Calculated properties

hybrid DFT (HSE06) gives a (110)-oriented CuInSn surface [F-43m, cubic] (slab thickness = 4.5 Å) (remark: doubtful: it includes the strain energy of another functional's geometry) a surface energy γ of 0.6 J m⁻².
DFT (PBEsol) predicts that a (11-20)-oriented YScPd4Sn2 surface [R-3m, rhombohedral] (slab thickness = 9.3 Å) has a surface energy γ of 1.2 J m⁻².
hybrid DFT (HSE06) predicts that a (11-20)-oriented potassium tantalate surface [R-3, rhombohedral] (slab thickness = 5.4 Å) has a surface energy γ of 0.4 J m⁻².
DFT (PBEsol) gives a (11-20)-oriented Ti2CuAl4 surface [R3m, rhombohedral] (slab thickness = 4.2 Å) (remark: doubtful: the cells may differ in a second way, such as a distortion that only some of them made, so their differences needn't come from the stated change) a surface energy γ of 1.5 J m⁻².